Simulation summary

Calculations on hexagonal lithium copper antimonide (LiCuSb) (space group P6_3mc) with PBEsol yield a crystal density of 6.107 g/cm3, an average nearest-neighbour interatomic distance of 2.634 Å, a cell parameter a of 4.355 Å, a unit cell dimension c of 6.365 Å and an average distance between Cu and its 7 nearest neighbours of 2.663 Å. With r2SCAN, we obtain for orthorhombic Cd4SSe2Te (space group Pmmm) a crystal density of 6.735 g/cm3, an average nearest-neighbour interatomic distance of 2.796 Å, a cell parameter a of 4.022 Å, a lattice constant b of 5.770 Å, a unit cell dimension c of 8.151 Å and an average distance between Cd and its 6 nearest neighbours of 2.872 Å. With PBE+D3(BJ), we obtain for trigonal In2AlGaSSe3 (space group P3m1) (superlattice with 1/1 periodicity) a crystal density of 4.760 g/cm3, an average nearest-neighbour interatomic distance of 2.534 Å, a cell parameter a of 3.833 Å, a unit cell dimension c of 16.32 Å, an average distance between Ga and its 4 nearest neighbours of 2.472 Å and an average distance between Al and its 4 nearest neighbours of 2.523 Å. With PBE, we obtain for monoclinic Pb2Sn2SeSTe2 (space group Pm) (superlattice with 1/1 periodicity) a crystal density of 6.820 g/cm3, an average nearest-neighbour interatomic distance of 3.023 Å, a cell parameter a of 7.670 Å, a lattice constant b of 4.424 Å, a unit cell dimension c of 7.741 Å and an angle between the a and c axes of the conventional cell of 109.3 deg. Calculations on Mo2W2S4Se3Te (space group Pm) (2 + 2 superlattice) with r²SCAN+D3(BJ) yield a crystal density of 7.368 g/cm3, an average nearest-neighbour interatomic distance of 2.461 Å, a cell parameter a of 5.632 Å, a lattice constant b of 3.260 Å, a unit cell dimension c of 25.83 Å and an angle between the a and c axes of the conventional cell of 90.39 deg. With PBEsol, we obtain for tetragonal ordered Mg0.5Cd0.5O (space group P-4m2) a crystal density of 5.027 g/cm3, an average nearest-neighbour interatomic distance of 2.038 Å, a cell parameter a of 3.383 Å, a unit cell dimension c of 4.870 Å and an average distance between Cd and its 4 nearest neighbours of 2.192 Å. With PBE, we obtain for hexagonal titanium tantalum nitride (TiTaN2) (space group P-6m2) a crystal density of 10.44 g/cm3, an average nearest-neighbour interatomic distance of 2.170 Å, a cell parameter a of 2.965 Å, a unit cell dimension c of 5.369 Å and an average distance between Ti and its 6 nearest neighbours of 2.165 Å. Calculations on CdHgS2 (space group P3m1) (4 + 4 superlattice) with PBE yield a crystal density of 5.916 g/cm3, an average nearest-neighbour interatomic distance of 2.578 Å, a cell parameter a of 4.218 Å, a unit cell dimension c of 27.48 Å, an average distance between Cd and its 4 nearest neighbours of 2.572 Å and an average distance between Hg and its 4 nearest neighbours of 2.590 Å. With r2SCAN, we obtain for WVO4 (space group Pnc2) a crystal density of 7.658 g/cm3, an average nearest-neighbour interatomic distance of 1.947 Å, a cell parameter a of 5.053 Å, a lattice constant b of 4.562 Å, a unit cell dimension c of 5.622 Å and an average distance between W and its 6 nearest neighbours of 1.957 Å. With PBEsol, we obtain for trigonal GaSbAl2N2As2 (space group P3m1) (superlattice with 1/1 periodicity) a crystal density of 4.732 g/cm3, an average nearest-neighbour interatomic distance of 2.114 Å, a cell parameter a of 3.822 Å, a unit cell dimension c of 11.74 Å, an average distance between Ga and its 3 nearest neighbours of 2.254 Å and an average distance between Sb and its 3 nearest neighbours of 2.246 Å. With PBEsol, we obtain for orthorhombic Ti2TaVMo2 intermetallic (space group Pmma) (superlattice with 2/2 periodicity) a crystal density of 8.996 g/cm3, an average nearest-neighbour interatomic distance of 2.680 Å, a cell parameter a of 5.031 Å, a lattice constant b of 5.273 Å, a unit cell dimension c of 7.229 Å and an average distance between Ta and its 16 nearest neighbours of 3.057 Å. Calculations on rhombohedral sodium tantalum niobium oxide (Na2TaNbO6) (space group R3) with PBE yield a crystal density of 5.625 g/cm3, an average nearest-neighbour interatomic distance of 2.028 Å, a cell parameter a of 5.547 Å, a unit cell dimension c of 13.82 Å and an average distance between Na and its 6 nearest neighbours of 2.528 Å. With PBEsol, we obtain for orthorhombic lead titanium oxide (PbTiO3) (space group Amm2) a crystal density of 8.134 g/cm3, an average nearest-neighbour interatomic distance of 1.985 Å, a cell parameter a of 3.894 Å, a lattice constant b of 5.588 Å, a unit cell dimension c of 5.687 Å and an average distance between Pb and its 12 nearest neighbours of 2.815 Å. Measurements on PbTiO3 (tetragonal, P4mm) find a density of 7.94 g/cm³ (calculated from crystal structure). Calculations on monoclinic ZrSnSe2S2 (space group P2/m) (superlattice with 2/2 periodicity) with PBE+D3(BJ) yield a crystal density of 4.991 g/cm3, an average nearest-neighbour interatomic distance of 2.585 Å, a cell parameter a of 6.580 Å, a lattice constant b of 3.695 Å, a unit cell dimension c of 11.83 Å and an angle between the a and c axes of the conventional cell of 91.36 deg. With PBE, we obtain for tetragonal NiAgCu2Al2 intermetallic (space group P4mm) (superlattice with 1/1 periodicity) a crystal density of 7.121 g/cm3, an average nearest-neighbour interatomic distance of 2.552 Å, a cell parameter a of 3.037 Å, a unit cell dimension c of 8.791 Å, an average distance between Ag and its 14 nearest neighbours of 2.884 Å and an average distance between Ni and its 14 nearest neighbours of 2.686 Å. With PBEsol, we obtain for trigonal ordered SnS0.5Se0.5 (space group P3m1) a crystal density of 5.495 g/cm3, an average nearest-neighbour interatomic distance of 2.761 Å, a cell parameter a of 3.958 Å, a unit cell dimension c of 7.762 Å and an average distance between Sn and its 6 nearest neighbours of 3.013 Å. Calculations on trigonal lithium fluoride (Li2F) (space group P-3m1) with PBEsol yield a crystal density of 1.543 g/cm3, an average nearest-neighbour interatomic distance of 2.017 Å, a cell parameter a of 2.853 Å, a unit cell dimension c of 5.019 Å and an average distance between Li and its 3 nearest neighbours of 2.017 Å. Calculations on monoclinic WMoP2SbAs (space group Pm) (superlattice with 2/2 periodicity) with r2SCAN yield a crystal density of 8.723 g/cm3, an average nearest-neighbour interatomic distance of 2.422 Å, a cell parameter a of 5.368 Å, a lattice constant b of 3.241 Å, a unit cell dimension c of 11.78 Å and an angle between the a and c axes of the conventional cell of 90.26 deg. With PBE, we obtain for orthorhombic Cu2CoSn intermetallic (space group Cmcm) a crystal density of 9.165 g/cm3, an average nearest-neighbour interatomic distance of 2.568 Å, a cell parameter a of 5.328 Å, a lattice constant b of 9.586 Å, a unit cell dimension c of 4.324 Å and an average distance between Co and its 12 nearest neighbours of 2.686 Å. With PBEsol, we obtain for rhombohedral Mg2SeSO2 (space group R3m) (superlattice with 1/1 periodicity) a crystal density of 3.542 g/cm3, an average nearest-neighbour interatomic distance of 1.938 Å, a cell parameter a of 3.544 Å, a unit cell dimension c of 24.77 Å, a ⟨dNN⟩ for S of 1.757 Å and a ⟨dNN⟩ for Se of 1.891 Å. Calculations on hexagonal MoWS2Se2 (space group P-6m2) (superlattice with 1/1 periodicity) with PBE+D3(BJ) yield a crystal density of 7.505 g/cm3, an average nearest-neighbour interatomic distance of 2.469 Å, a cell parameter a of 3.214 Å, a unit cell dimension c of 12.41 Å, an average distance between Mo and its 6 nearest neighbours of 2.414 Å and an average distance between W and its 6 nearest neighbours of 2.525 Å. Calculations on trigonal YScIn intermetallic (space group P3m1) (superlattice with 4/4 periodicity) with PBE yield a crystal density of 5.341 g/cm3, an average nearest-neighbour interatomic distance of 3.065 Å, a cell parameter a of 5.222 Å, a unit cell dimension c of 13.10 Å, an average distance between Sc and its 11 nearest neighbours of 3.303 Å and an average distance between Y and its 11 nearest neighbours of 3.381 Å. Calculations on trigonal CdSiN2 (space group P3m1) with PBEsol yield a crystal density of 5.808 g/cm3, an average nearest-neighbour interatomic distance of 1.831 Å, a cell parameter a of 3.115 Å, a unit cell dimension c of 5.734 Å and a ⟨dNN⟩ for Si of 1.631 Å. Calculations on orthorhombic TaV intermetallic (space group Cmme) (superlattice with 2/2 periodicity) with PBE yield a crystal density of 12.03 g/cm3, an average nearest-neighbour interatomic distance of 2.585 Å, a cell parameter a of 3.223 Å, a lattice constant b of 4.587 Å, a unit cell dimension c of 8.658 Å and an average distance between V and its 8 nearest neighbours of 2.694 Å.